When Mn on Si sites of the (131) twin boundary in the C54 polymorph of TiSi$_2$ (1.37 at./nm² of solute, a < b < c) is calculated with DFT-r2SCAN, the shortest Mn-Si distance is 2.50 Å, the shortest Mn-Ti distance is 2.73 Å, the Bader charge of the Mn solute is 0.32 e, the expansion normal to the boundary, relative to the clean one is 0.07 Å and the magnetic moment of the Mn solute is 3.38 μB.